Computed values

TiAs (titanium monoarsenide) (#194), ε_[1-100] = -1.5%, uniaxial
functional: GGA-PBE
density of states within about 0.2 eV of the Fermi energy: 0.458 states/eV per atom
total energy per atom referenced to zero strain: 1.689 meV/atom
uniaxial stress σ (positive in tension): -2.038 GPa

HfZrIrP (Pm), on the lattice of HfZrCoP
functional: GGA-PBEsol
density of states within about 0.2 eV of the Fermi energy: 0.648 states/eV per atom

ZrVC2 (#166)
functional: GGA-PBE
density of states within about 0.2 eV of the Fermi energy: 0.458 states/eV per atom
⟨vF⟩: 3.918 10⁵ m/s
Drude plasma energy ħω_p averaged over directions: 4.423 eV
ωp (basal plane): 4.116 eV
intraband plasma energy for polarisation parallel to the c axis: 4.980 eV
orientation-averaged ρλ product: 11.25 10⁻¹⁶ Ω m²

ordered Mn2Ga0.5Al0.5B2 (#65), biaxial ε∥ = +2%, (010) plane
functional: GGA-PBEsol
density of states within about 0.2 eV of the Fermi energy: 0.639 states/eV per atom
spin polarization P close to the Fermi level: 45.37 %
maximum spin magnetic moment on a single atom: 0.391 Bohr magnetons
mean in-plane normal stress in the tension-positive convention: 7.774 GPa

WPBr (P-6m2)
functional: vdW-DF
density of states within about 0.2 eV of the Fermi energy: 0.911 states/eV per atom

WS2, sheet, +1.5% uniaxial strain along a shortest lattice vector
functional: GFN1-xTB (tight binding)
density of states within about 0.2 eV of the Fermi energy: 0.309 states/eV per atom
total energy per atom referenced to zero strain: 1.802 meV/atom
uniaxial stress as force per unit width (positive for tension): 1.010 N/m

AsGaSe2Te (R3m)
functional: PBEsol+D3(BJ)
density of states within about 0.2 eV of the Fermi energy: 0.219 states/eV per atom

Ca2BiNbO6 (P4/mmm)
functional: GGA-PBE
remark: doubtful
density of states within about 0.2 eV of the Fermi energy: 0.131 states/eV per atom

ordered Sn0.625Ge0.375 (#8), Cm ordering, 38% unlike pairs
functional: r²SCAN+D3(BJ)
density of states within about 0.2 eV of the Fermi energy: 0.091 states/eV per atom

Cd2BaSb2 (#164)
functional: GGA-PBE
remark: doubtful
density of states within about 0.2 eV of the Fermi energy: 0.045 states/eV per atom

MoReTe4 (P-6m2)
functional: GGA-PBEsol
density of states within about 0.2 eV of the Fermi energy: 0.570 states/eV per atom
spin polarization P close to the Fermi level: 26.64 %
maximum spin magnetic moment on a single atom: 0.544 Bohr magnetons

Cd3PtSe3Te (#123), in the unit cell of PtGe3Se3Te
functional: GGA-PBE
remark: doubtful
density of states within about 0.2 eV of the Fermi energy: 0.265 states/eV per atom